Calculated properties

compound  method  remark  σ(Ea) of the defect diffusivity across samples, q = +1, T = 100–400 °C [eV]
H interstitial in amorphous In-Ge-O (In:Ge = 5:1)  r2SCAN + transition-state theory  a learned potential made the glass; the activation energy is too high, to judge by measurements on In-Ga-Zn oxides  0.19
H_i in a-In-Ga-Zn-O (In:Ga:Zn = 2:1:1)  r2SCAN + transition-state theory  a learned potential made the glass; the activation energy is too high, to judge by measurements  0.17